Crystal	Space group	Theory	Optical absorption edge at 1 μm⁻¹ (direct transitions only) [eV]	Calculated absorption edge offset above E_g [eV]	Optical absorption edge at 10 μm⁻¹ (direct transitions only) [eV]	Direct optical absorption coefficient α at λ = 589 nm [per μm]	Ideal solar cell efficiency η (thickness L = 0.5 μm, direct absorption) [%]
PbGa2Cl2F6	P-3m1, #164	r2SCAN+rVV10 shifted to the HSE06 gap	6.23	0.02	6.56	0.00	0.0